| crystal | system | functional | remark | result |
|---|---|---|---|---|
| non-crystalline InGaZnO4 formed by cooling at 270 kelvin per picosecond | Zn atom (bonded to 4 O at 1.90 to 2.31 Å), defect-free, melt-quenched sample 8 | LAK on r²SCAN geometries | such values missed their lab check; a learned potential made the glass | quadrupole coupling C_Q of ⁶⁷Zn -33.3 MHz |
| amorphous SiO2 surface at a coverage of 4.1 OH per nm² | Cl atom (in Cl2HSi; bonded to Si; one of 2 alike) of the adsorbed product of the step O-H* + SiHCl3 → O-SiHCl2* + HCl, areal coverage of 0.69 per square nanometer | HSE06 ΔSCF on r²SCAN+rVV10 geometries | not checked against measurements; one small patch, and a learned potential made the glass; the surface is metastable, as it has a lower form; the product may have lower forms | core-level Cl 2p3/2 binding-energy shift (relative to Cl bonded to Si in gaseous SiHCl3) -0.45 eV |